Calculated properties

Compound, Space group, System, Theory, Change in volume [%]
ZnGa2SiO6, P-6m2, at 4 GPa, r2SCAN+D3(BJ), -3.177
Al5N3PAs, R3m, at 15 GPa, DFT (r2SCAN), -12.52
InAgS2, R-3m, 16 GPa, hybrid DFT (HSE06), -14.08
Ge2Si3C7, Amm2, at 3 GPa, r2SCAN+rVV10, -6.745
Pt3Ge, I4/mcm, at 3 GPa, DFT (r2SCAN), -1.286
SnLa3N2, I4/mmm, 1 GPa, DFT (r2SCAN), -1.180
NbYSe4, I41/a, 6 GPa, hybrid DFT (HSE06), -8.211
Ni3PtSi2, P-6m2, 1.5 GPa, DFT (r2SCAN), -0.683
CuPt4Ni3, P4/mmm, 5 GPa, DFT (PBEsol), -1.930
Ga5InP2Sb4, P3m1, 3 GPa, DFT (r2SCAN), -4.616
Pd8Al, I4/mmm, at 3 GPa, DFT (r2SCAN), -1.550
ordered Ga0.5Al0.5Se0.875S0.125, P3m1, 3 GPa, HSE06+D3, -8.934
Ga2In4Se5S, P3m1, 4 GPa, HSE06+D3, -11.04
hexagonal W2N3, -, 4.5 GPa, r2SCAN+D3(BJ), -3.799
Ir6CoRu, P4/mmm, 2.5 GPa, DFT (r2SCAN), -0.683
W3NbS7Se, P3m1, 2 GPa, rev-vdW-DF2, -3.675